DFT results

## 4H-SiC [P63mc], As on Si's site next to a vacancy of Si, in its lowest form at each charge
HSE06 hybrid DFT results
remark: not checked against measurements
relaxation volume (charge -2, Fermi level at the valence band top): 5.9 Å³
relaxation volume (charge -2, Fermi level at the conduction band bottom): 5.1 Å³
slope of the formation energy with tensile biaxial strain in the (001) plane (charge -2, Fermi level at the valence band top): -79 meV/%
slope of the formation energy with tensile strain under uniaxial stress along [100] (charge -2, Fermi level at the valence band top, minimum over orientations): -60 meV/%
slope of the formation energy with tensile strain under uniaxial stress along [100] (charge -2, Fermi level at the valence band top, maximum over orientations): -13 meV/%

## baddeleyite-type hafnium(IV) oxide, Ba-F pair (Ba<sub>Hf</sub>–F<sub>i</sub>), ground-state configuration in each charge state
DD-r2SCAN results
remark: not checked against measurements
relaxation volume (charge -3, Fermi level at the valence band top): 27.4 Å³
relaxation volume (charge -3, Fermi level at the conduction band bottom): 23.7 Å³
slope of the formation energy with tensile biaxial strain in the (001) plane (charge -3, Fermi level at the valence band top): -384 meV/%
slope of the formation energy with tensile strain under uniaxial stress along [100] (charge -3, Fermi level at the valence band top): -235 meV/%